crystal, symmetry, theory, volume [Å³/atom]
Zn5S3SeTe, C222, PET-OMAD-S (machine-learned potential), 21.4